Simulation summary

Crystal & Symmetry & Functional & Volume [Å³/atom] \\
\hline
Sr2NiGe & R3m & DFT-PBEsol & 30.4 \\
HfTa3 & P4/mmm & DFT-HSE06 & 19.0 \\
MgYCo$_{2}$Cu$_{2}$ intermetallic & Imm2, orthorhombic & DFT-r2SCAN & 14.8 \\
Ru$_{5}$Rh intermetallic & R32, rhombohedral & DFT-PBEsol & 13.3 \\